Simulation summary

- RbV(SO4)2 [R-3]: r²SCAN+U electron effective mass in the ab plane 5.8 m_0